Simulation summary

## Ni2Se3 (space group P21/m)
DFT-r2SCAN results
theoretical density: 6.710 g cm⁻³
average nearest-neighbour interatomic distance: 2.391 Å
unit-cell parameter a: 6.141 Å
cell length b: 3.575 Å
c-axis lattice parameter: 8.205 Å
conventional-cell β: 103.3 °